{"formula": "HgBa2FeO4", "sg": "P4/mmm, no. 123", "xc": "DFT (PBEsol)", "near-Fermi-level density of states (DOS, window half-width ≈ 0.2 eV) [states/eV per atom]": 0.212, "spin polarization ratio near the Fermi energy [%]": -22.98, "maximum site-projected spin moment [Bohr magnetons]": 2.705}
{"formula": "LaRhGe3", "sg": "I4mm, no. 107", "case": "+2.4% biaxial strain in the (110) plane, other dimensions held", "xc": "AM05", "near-Fermi-level density of states (DOS, window half-width ≈ 0.2 eV) [states/eV per atom]": 0.333}
{"formula": "ordered Sn0.75Ge0.25", "sg": "P-4m2, no. 115", "case": "-2.4% biaxial strain in the (001) plane, other dimensions held", "xc": "PW91", "near-Fermi-level density of states (DOS, window half-width ≈ 0.2 eV) [states/eV per atom]": 0.076, "ΔE vs. the undeformed cell [meV per atom]": 11.74, "mean in-plane stress σ∥ (positive = tensile) [GPa]": -2.480}
{"formula": "Ru6Ge2Si", "sg": "P-6, no. 174", "xc": "DFT (PBEsol)", "near-Fermi-level density of states (DOS, window half-width ≈ 0.2 eV) [states/eV per atom]": 0.793}
{"formula": "TaNbZr2Si4", "sg": "Pmmm", "case": "at 2.5 GPa", "xc": "DFT (PBEsol)", "near-Fermi-level density of states (DOS, window half-width ≈ 0.2 eV) [states/eV per atom]": 0.472}
{"formula": "Nb2S5", "sg": "I4/mmm", "case": "at 2 GPa", "xc": "DFT (PBE)", "near-Fermi-level density of states (DOS, window half-width ≈ 0.2 eV) [states/eV per atom]": 0.424}
{"formula": "FeCoS2", "sg": "R-3m, no. 166", "xc": "DFT-LDA", "near-Fermi-level density of states (DOS, window half-width ≈ 0.2 eV) [states/eV per atom]": 1.040, "Fermi velocity averaged over the Fermi surface [10⁵ m/s]": 2.032, "spin polarization ratio near the Fermi energy [%]": -53.98, "maximum site-projected spin moment [Bohr magnetons]": 2.655}
{"formula": "Fe4Ni", "sg": "Fmmm, no. 69", "case": "-2% biaxial strain in the (001) plane", "xc": "DFT (PBEsol)", "near-Fermi-level density of states (DOS, window half-width ≈ 0.2 eV) [states/eV per atom]": 1.059, "spin polarization ratio near the Fermi energy [%]": 8.77, "maximum site-projected spin moment [Bohr magnetons]": 2.250, "ΔE vs. the undeformed cell [meV per atom]": 10.92, "mean in-plane stress σ∥ (positive = tensile) [GPa]": -8.392}
{"formula": "Li2LaGa", "sg": "Fm-3m, no. 225", "xc": "RPBE+D3", "remark": "doubtful", "near-Fermi-level density of states (DOS, window half-width ≈ 0.2 eV) [states/eV per atom]": 0.298}
{"formula": "NiCoAl2", "sg": "P4/mmm, no. 123", "case": "on the lattice of RuCoAl2", "xc": "SCAN", "near-Fermi-level density of states (DOS, window half-width ≈ 0.2 eV) [states/eV per atom]": 0.374, "Fermi velocity averaged over the Fermi surface [10⁵ m/s]": 6.358, "spin polarization ratio near the Fermi energy [%]": 10.33, "maximum site-projected spin moment [Bohr magnetons]": 0.860}
{"formula": "ordered W0.5Mo0.5N", "sg": "Pmc21, no. 26", "case": "+3% biaxial strain in the (100) plane, other dimensions held", "xc": "r2SCAN meta-GGA", "near-Fermi-level density of states (DOS, window half-width ≈ 0.2 eV) [states/eV per atom]": 0.368, "ΔE vs. the undeformed cell [meV per atom]": 47.73, "mean in-plane stress σ∥ (positive = tensile) [GPa]": 23.35}
{"formula": "Cr3S4", "case": "isolated sheet, on the lattice of Cr3Se4", "xc": "WC", "near-Fermi-level density of states (DOS, window half-width ≈ 0.2 eV) [states/eV per atom]": 0.519, "spin polarization ratio near the Fermi energy [%]": 91.24, "maximum site-projected spin moment [Bohr magnetons]": 3.277}
{"formula": "RuMo2Si6", "sg": "P-3m1", "xc": "rSCAN", "near-Fermi-level density of states (DOS, window half-width ≈ 0.2 eV) [states/eV per atom]": 0.519}
{"formula": "Pt3IrSi4", "sg": "Pm, no. 6", "case": "+1.5% biaxial strain in the (001) plane", "xc": "DFT (PBE)", "near-Fermi-level density of states (DOS, window half-width ≈ 0.2 eV) [states/eV per atom]": 0.248, "ΔE vs. the undeformed cell [meV per atom]": 6.124, "mean in-plane stress σ∥ (positive = tensile) [GPa]": 4.307}
{"formula": "NiB", "sg": "P63/mmc, no. 194", "case": "+2% biaxial strain in the (0001) plane", "xc": "DFT (PBEsol)", "near-Fermi-level density of states (DOS, window half-width ≈ 0.2 eV) [states/eV per atom]": 0.554, "Fermi velocity averaged over the Fermi surface [10⁵ m/s]": 3.746, "ΔE vs. the undeformed cell [meV per atom]": 5.739, "mean in-plane stress σ∥ (positive = tensile) [GPa]": 5.470}
{"formula": "NbWO4", "sg": "Cmmm, no. 65", "case": "+1.5% uniaxial strain along [100]", "xc": "DFT (PBE)", "near-Fermi-level density of states (DOS, window half-width ≈ 0.2 eV) [states/eV per atom]": 0.482}
{"formula": "SrTi3O6", "sg": "P4/mmm", "xc": "r2SCAN meta-GGA", "near-Fermi-level density of states (DOS, window half-width ≈ 0.2 eV) [states/eV per atom]": 0.217, "spin polarization ratio near the Fermi energy [%]": 70.74, "maximum site-projected spin moment [Bohr magnetons]": 1.638}
{"formula": "Na4AgAlSn2", "sg": "C2/m, no. 12", "xc": "r2SCAN meta-GGA", "remark": "doubtful", "near-Fermi-level density of states (DOS, window half-width ≈ 0.2 eV) [states/eV per atom]": 0.113}
{"formula": "layered perovskite Sr2MoO4", "sg": "I4/mmm, no. 139", "case": "+1.6% biaxial strain in the (100) plane", "xc": "DFT (PBEsol)", "near-Fermi-level density of states (DOS, window half-width ≈ 0.2 eV) [states/eV per atom]": 0.353, "ΔE vs. the undeformed cell [meV per atom]": 6.850, "mean in-plane stress σ∥ (positive = tensile) [GPa]": 4.843}
{"formula": "NbN", "sg": "Fm-3m", "case": "at 3 GPa", "xc": "r2SCAN meta-GGA", "near-Fermi-level density of states (DOS, window half-width ≈ 0.2 eV) [states/eV per atom]": 0.497, "Fermi velocity averaged over the Fermi surface [10⁵ m/s]": 8.188}
{"formula": "ZnCd2SnO5", "sg": "P3m1", "case": "on the lattice of ZnGe2SnO5", "xc": "rev-vdW-DF2", "near-Fermi-level density of states (DOS, window half-width ≈ 0.2 eV) [states/eV per atom]": 0.396}
{"formula": "WSO6", "sg": "P4/mmm, no. 123", "case": "at 3 GPa", "xc": "LAK", "near-Fermi-level density of states (DOS, window half-width ≈ 0.2 eV) [states/eV per atom]": 0.266}
{"formula": "Nb3VWC5", "sg": "R3m, no. 160", "xc": "DFT (PBEsol)", "near-Fermi-level density of states (DOS, window half-width ≈ 0.2 eV) [states/eV per atom]": 0.457}
{"formula": "Fe2CoMn2", "sg": "I4mm", "xc": "DFT (PBEsol)", "near-Fermi-level density of states (DOS, window half-width ≈ 0.2 eV) [states/eV per atom]": 1.024, "spin polarization ratio near the Fermi energy [%]": 45.45, "maximum site-projected spin moment [Bohr magnetons]": 2.429}
{"formula": "ordered ZrS0.5Se0.5Te", "sg": "P3m1, no. 156", "case": "+4.5% shear strain between [11-20] and [1-100]", "xc": "PBE+D3(BJ)", "near-Fermi-level density of states (DOS, window half-width ≈ 0.2 eV) [states/eV per atom]": 0.225, "ΔE vs. the undeformed cell [meV per atom]": 5.428, "stress in shear [GPa]": 1.507}
{"formula": "SnGeTe4", "sg": "Cmmm", "xc": "DFT (PBE)", "near-Fermi-level density of states (DOS, window half-width ≈ 0.2 eV) [states/eV per atom]": 0.904}
{"formula": "NiSn", "sg": "Pnma", "case": "-2.25% uniaxial strain along [001], other dimensions held", "xc": "DFT (PBEsol)", "near-Fermi-level density of states (DOS, window half-width ≈ 0.2 eV) [states/eV per atom]": 0.284, "ΔE vs. the undeformed cell [meV per atom]": 2.865, "uniaxial stress (+ tensile, − compressive) [GPa]": -2.602}
{"formula": "Pt6TiSi2", "sg": "P-6, no. 174", "case": "at 9 GPa", "xc": "r2SCAN meta-GGA", "near-Fermi-level density of states (DOS, window half-width ≈ 0.2 eV) [states/eV per atom]": 0.202}
{"formula": "MoReS6", "sg": "P4/m, no. 83", "xc": "r²SCAN+rVV10", "near-Fermi-level density of states (DOS, window half-width ≈ 0.2 eV) [states/eV per atom]": 0.338}
{"formula": "PtGe", "sg": "Pnma, no. 62", "case": "on the lattice of NiGe", "xc": "r2SCAN meta-GGA", "near-Fermi-level density of states (DOS, window half-width ≈ 0.2 eV) [states/eV per atom]": 0.169}
{"formula": "Mg3Al5", "sg": "P2/m, no. 10", "xc": "r2SCAN meta-GGA", "remark": "doubtful", "near-Fermi-level density of states (DOS, window half-width ≈ 0.2 eV) [states/eV per atom]": 0.357}
{"formula": "ZrSi2-type HfSi2", "xc": "DFT (PBEsol)", "near-Fermi-level density of states (DOS, window half-width ≈ 0.2 eV) [states/eV per atom]": 0.226}